Simulation summary

formula & space group & case & theory & separation of the neighboring tungsten atoms pulled apart most under tensile loading to 0% strain [angstrom] & separation of the neighboring tungsten atoms pulled apart most under tensile loading to 1% strain [angstrom] & separation of the neighboring tungsten atoms pulled apart most under tensile loading to 2.5% strain [angstrom] & separation of the neighboring tungsten atoms pulled apart most under tensile loading to 5% strain [angstrom] & separation of the neighboring tungsten atoms pulled apart most under tensile loading to 7.5% strain [angstrom] & separation of the neighboring tungsten atoms pulled apart most under tensile loading to 10% strain [angstrom] \\
\hline
W & No. 229 & under uniaxial tension along [221], all other stress components relaxed & r²SCAN & 2.743 & 2.768 & 2.806 & 2.874 & 2.941 & 3.010 \\